Calculated properties

CdTe5 in Pmna, -0.5% uniaxial strain along [010] by PBE+D3(BJ) -> DOS near E_F (about ±0.4 eV) 0.513 states/eV per atom, tension-positive uniaxial stress -0.384 GPa